[r2SCAN+rVV10] Zn2OS (P41212): atomic volume = 15.7 Å³ per atom
[DFT (r2SCAN)] SrW2Ni (P21/m): atomic volume = 22.7 Å³ per atom